DFT results

1. MgO(100) (clean surface), surface Mg atom (bonded to 5 O, and to O of the adsorbate; 0.1 Å above the adsorbate-free surface's top heavy atom) beside intact adsorbed hexafluoroacetylacetone (enol), coverage = 0.71/nm2: PBEsol ΔSCF on r²SCAN+rVV10 geometries (remark: its lab check passed, but had no case like this; its calibration, in a metal, may not carry over; at best metastable, as a reacted form is lower; a bond of the surface opens) BE(Mg 2p3/2) relative to E_vac of the surface prior to adsorption (single-line experimental calibration) 53.62 eV